Simulation summary

Si, substitutional yttrium, total magnetization (μB): 1 for q = 0, 0 for q = -1 by r²SCAN (remark: such energies were too low in their lab check) => vertical photoluminescence energy for electron capture at charge 0 0.25 eV, vertical optical ionization energy, electron to the conduction band, initial charge state -1 0.56 eV, vertical transition energy for radiative hole capture, initial charge state -1 0.21 eV, vertical absorption energy for exciting a valence band electron to the defect at charge 0 0.52 eV
a free-standing (110) film of 6 cation layers cut from tetragonal (P42/nmc) HfO2, indexed on a 3.6 × 3.6 × 5.2 Å cell, at -3% biaxial strain, bare by HSE06 on r2SCAN+rVV10 geometries (remark: not checked against measurements; it may have no barrier to the lower form; only metastable; the k-mesh can miss a band edge) => depth of the bulk conduction band minimum below the mean vacuum level of the two faces 3.17 eV
adsorbate-free W (110) facet, surface W atom (bonded to 10 W, and to 2 C of the adsorbate; level with the adsorbate-free surface's top heavy atom) beside the adsorbed product of the step W(CO)6 → W(CO)5* + CO*, coverage = 0.88/nm2 by RPBE ΔSCF on r2SCAN+rVV10 geometries (remark: its lab check passed, but had no case like this; the product may have lower forms) => W 4f7/2 binding energy (referenced to the Fermi level, calibrated to one measured line) 31.06 eV, tungsten 4f7/2 core-electron binding energy shift (ΔCEBE) from the same level in the substrate -0.33 eV
parallel two-layer stack with GaSe (AbbA) below and PtSe2 (BcA) above, atomic planes listed from the bottom, A/B/C for anions, layers strained to share one in-plane unit cell by r2SCAN+rVV10 (remark: not checked against measurements) => computed VBM–CBM gap 1.36 eV
β-Ga2O3, phosphorus atom occupying an oxygen lattice site, charge +2, spin 1/2, on the O site with 3 Ga at a mean 1.91 Å, about C1 symmetry, nucleus: P with 1 O at 1.64 Å and 2 Ga at 2.24 to 2.38 Å, part of the defect and with the most spin by DD-PBE0 on HSE06 geometries (remark: this charge is never the stable one) => site spin magnetisation (Voronoi-cell integration) 0.593 electrons
a-TiO2 with a surface OH coverage of 4.1 per nm², reaction O-H* + Ti(NMe2)4 → O-Ti(NMe2)3* + HNMe2 (Ti(NMe2)4 = tetrakis(dimethylamido)titanium) at a full inhibitor layer of butanethiol (bound by BuSH + OH* → C4H9S* + H2O; 2.7 per nm²), 1.46 nm² slab cell, gas phase at 10 Pa by transition-state theory on HSE06-D3(BJ)//r2SCAN+rVV10 (remark: not checked against measurements; a lower path may exist; a surface atom is drawn up, over an unknown barrier; from a constrained structure, not a true saddle; one patch of a glass that a learned potential made; the top may be a constrained point on the way into the layer; with estimated vibrations) => log10 of the rate constant from the adsorbed state in s⁻¹ at 250 °C 2.5
the gas-phase reaction In(NiPr2)3 → In(NHiPr)(NiPr2)2 + propene by transition-state theory on ωB97M-V//PBE0-D3(BJ) (remark: not checked against measurements) => log10 k_uni (s⁻¹) in the high-pressure limit at 200 °C -14.3, log10 k_uni (s⁻¹) in the high-pressure limit at 300 °C -9.4, log10 k_uni (s⁻¹) in the high-pressure limit at 400 °C -6.0
low-density amorphous InGaZnO4 (5.24 g/cm³), Zn atom (bonded to 4 O at 1.88 to 2.00 Å), non-defective cell, melt-quench realization 1 by r²SCAN (remark: such values missed their lab check; a learned potential made the glass) => ⁶⁷Zn quadrupolar coupling constant C_Q -16.1 MHz, electric field gradient asymmetry parameter 0.24
rock-salt LaSb, r2SCAN-optimized geometry by r2SCAN with spin–orbit coupling (remark: without dispersion, so weakly bound layers or chains may lie too far apart; its Fermi surface is small, so slight doping could change this greatly) => G/A (ballistic) across (001) 0.0397 ×10¹⁵ S/m², G/A (ballistic) across (110) 0.0404 ×10¹⁵ S/m², G/A (ballistic) across (111) 0.0413 ×10¹⁵ S/m²
T-phase (P4mm) PbTiO3 (001) layer between two grounded Pt (001) contacts, 17 cation planes thick, ending in TiO2, at -2% biaxial strain, fcc Pt strained to fit the film, abrupt single-domain model, at the interface that the polarization points away from by r2SCAN+rVV10 (remark: not checked against measurements) => areal number density of film O to electrode Pt contacts 13.8 per nm², shortest O(film)–Pt(electrode) distance 2.05 angstrom, interatomic distance averaged over O(film)···Pt(electrode) contacts 2.05 angstrom, areal number density of film Ti to electrode Pt contacts 27.7 per nm², shortest Ti(film)–Pt(electrode) distance 3.11 angstrom, interatomic distance averaged over Ti(film)···Pt(electrode) contacts 3.11 angstrom
formation of the GeH3⁺/GaCl2⁻ ion pair in electron collisions with free Ga(GeH3)Cl2 molecules by r2SCAN-D4//ωB97X-D3(BJ) (remark: not checked against measurements) => 0 K thermochemical limit for the reaction 7.92 eV
AlEt3 adsorbed on fluorinated α-Al2O3(0001), with 15.3 bridging F per nm², 0.73 intact molecules per nm² by rev-vdW-DF2//r2SCAN+rVV10 (remark: not checked against measurements; counts from the monomer, though the vapour can be largely dimers) => electronic adsorption energy ΔE_ads, exothermic negative -0.49 eV